DFT results

When CsSe3S3 [P-1] is calculated with r²SCAN+rVV10, the crystallographic density D_x is 3.62 g/cc and the cohesive energy is 2.95 eV/atom.
We ran DD-r²SCANH with spin-orbit coupling on TaAsO5 [#5] and found that its E_g^dir − E_g (DD-r2SCANH) is 0.03 eV.
When a (103)-oriented surface of LaRuIrSi2 [#119] is calculated with GGA-PBEsol, the γ_surf is 1.82 J/m².
We ran r²SCAN+rVV10 on a (11-20)-oriented surface of CsW3Te3 [#176] and found that its E_vac − E_F is 3.44 eV.
When Ta2WMo2O14 [#12] is calculated with G₀W₀@r²SCAN, the calculated E_g^G₀W₀ is 3.56 eV.
When NiAg27Al4 [#221] is calculated with r²SCAN, the average volume per atom is 16.8 Å³ per atom.
When Ti13Ir8Sn3O3 [#166] is calculated with r²SCAN, the crystallographic density D_x is 10.46 g/cc, the energy above the convex hull of competing phases is 89 meV/atom, the cohesive energy is 6.22 eV/atom and the electronic DOS g(E_F) is 0.78 per eV per atom.
We ran r²SCAN on CoNi5 [#123] and found that its bulk elastic modulus is 223 GPa.